Simulation summary

We ran RPBE//rev-vdW-DF2 on the reaction Ir(C2H4)2(Cp)* → Ir(C2H4)2* + (Cp)* on Ir(211) precovered with 7.7 CO per nm² (cell cross-section 1.82 nm^2) (remark: the barrier may be too high, as the path starts above the reactants' lowest state; the clean surface was searched harder than the layer; DFT didn't follow the whole path; it binds differently on the clean surface) and found that its coverage-induced shift of the transition-state energy from its clean-surface value, both relative to the gas phase is 8.00 eV.